Computed values

Within r2SCAN+rVV10, Sc2SbTe (P63/mmc) is found to have a magnetic moment of 0.00 μB per atom.

intermetallic FeRh5Ga4 (R-3m) was studied in r2SCAN, where its magnetic moment equals 0.00 μB per atom.

yttrium sulfide (Y2S) (P4/nmm) was studied in r2SCAN, where its magnetic moment equals 0.00 μB per atom.

ordered BeGeAs1.5P0.5 (C2) was studied in r2SCAN, where its magnetic moment equals 0.00 μB per atom.

Within r2SCAN, Y3Te2 (Pnma) is found to have a magnetic moment of 0.00 μB per atom.

Fe7Co (Im-3m) was studied in r2SCAN+rVV10, where its magnetic moment equals 2.52 μB per atom.

Within r2SCAN+rVV10, intermetallic RbPtAg (Aem2) is found to have a magnetic moment of 0.00 μB per atom.

Within r2SCAN, bismuth cobalt oxide (Bi2CoO6) (P321) (remark: the magnetic order is undecided) is found to have a magnetic moment of 0.02 μB per atom.

BaSrMgO3 (C2/c) was studied in HSE06, where its magnetic moment equals 0.00 μB per atom.

Ca2(CN2)F2 (P-3m1) was studied in HSE06+D3, where its magnetic moment equals 0.00 μB per atom.

intermetallic MnFe5Co6 (Immm) was studied in r2SCAN, where its magnetic moment equals 2.39 μB per atom.

intermetallic Cu2Al (P6_3/mmc) was studied in r2SCAN, where its magnetic moment equals 0.00 μB per atom.

hafnium platinum carbide (Hf6PtC4) (C2/m) was studied in r2SCAN, where its magnetic moment equals 0.00 μB per atom.

Within HSE06+D3, ordered Ga0.5Al0.5PO4 (C2) is found to have a magnetic moment of 0.00 μB per atom.

ordered Mg0.5Hg0.5Te0.25Se0.75 (C2) was studied in HSEsol, where its magnetic moment equals 0.00 μB per atom.

HgGe2Sb2 (R-3m) was studied in r2SCAN+rVV10, where its magnetic moment equals 0.00 μB per atom.